Computed values

Task: estimate the WC result for TiAlIr2Co8 (space group P-4m2).
Answer: net magnetic moment μ 1.06 Bohr magnetons per atom

Q: What does DFT-PBEsol give for the (100) surface of TaCoNi (space group I4mm) (7.8 Å film)?
A: The net magnetic moment μ is 0.11 Bohr magnetons per atom.

Q: What does HISS give for the (10-10) surface of EuCdSn (space group P6_3mc) (4.2 Å film)?
A: The net magnetic moment μ is 2.34 Bohr magnetons per atom.

Q: What does DFT-HSE06 give for the (110) surface of Co2GaGe (space group Fm-3m) (4.0 Å film) (remark: doubtful: the cells may be in different spin or electronic states, so their differences needn't come from the stated change)?
A: The net magnetic moment μ is 0.80 Bohr magnetons per atom.